Computed values

formula & symmetry & case & method & remark & ⁶⁷Zn principal hyperfine coupling constant (smallest in magnitude) [MHz] & ⁶⁷Zn HFC tensor eigenvalue of intermediate magnitude [MHz] & principal component of A(⁶⁷Zn) with the largest absolute value [MHz] \\
\hline
wurtzite ZnO & P63mc & Ga on Zn's site next to a vacancy of Zn, charge 0, spin 1/2, about C1 symmetry, nucleus: Zn with 4 O at 1.94 to 2.00 Å, 2.0 Å from the atom with the most spin & HSE06 hybrid DFT & the isotropic part lacks core polarization & -16.8 & -17.7 & -22.6 \\